Calculated properties

isolated Rh adatom at the B-type step (triangular microfacet) on Hf(0001); transition-state theory on r2SCAN+rVV10 with PBEsol's prefactor (remark: this method missed its lab check on barriers; the program warned about an electronic state; the slab's magnetism may be an artefact); downhill hop rate across the step edge, per path, 25 °C: 7.4e-17 s⁻¹; downhill hop rate across the step edge, per path, 100 °C: 4.1e-11 s⁻¹; downhill hop rate across the step edge, per path, 250 °C: 0.00014 s⁻¹; downhill hop rate across the step edge, per path, 400 °C: 0.61 s⁻¹
gas-phase abstraction by OH from Rh(EtCp)(CO)2 giving Rh(cyclo[C(CHCH3)CHCHCHCH])(CO)2 and H2O; transition-state theory with Eckart tunneling on ωB97M-V//ωB97X-D3(BJ) (remark: not checked against measurements; overstated, as the saddle lies below the reactants); log₁₀ of the rate coefficient in cm³ molecule⁻¹ s⁻¹ at 100 °C in the high-pressure limit: -10.1; log₁₀ of the rate coefficient in cm³ molecule⁻¹ s⁻¹ at 200 °C in the high-pressure limit: -10.7; log₁₀ of the rate coefficient in cm³ molecule⁻¹ s⁻¹ at 300 °C in the high-pressure limit: -11.1; log₁₀ of the rate coefficient in cm³ molecule⁻¹ s⁻¹ at 400 °C in the high-pressure limit: -11.3
the gas-phase dissociative electron attachment e⁻ + CoCp(chd) → Co(chd) + Cp⁻, chd: 1,3-cyclohexadiene; B2GP-PLYP-D3(BJ)//ωB97X-D3(BJ) (remark: not checked against measurements; the double hybrid and the other functionals disagree; a ground state's spin is unsure; spin-contaminated); thermochemical reaction threshold ΔE(0 K): 4.09 eV
H interstitial near the Al2O3–Si(001) interface, 0.8 Å into the Si from interface 1, the upper (001) face of Si against Al2O3, bonded to 1 O at charge +1, bonded to 1 Si at charge -1; HSE (remark: one site in one model; its rebonding leaves an atom further out short of a bond; its depth differs with its charge; this method missed its lab check); effective correlation energy U_eff at charge state 0: -0.94 eV